Si: the Si(001) surface with 1 Ge, 1 O, 1 Si and 3 H added, structure cb1b82 was studied in PBEsol, where its energy from the start equals -0.33 eV.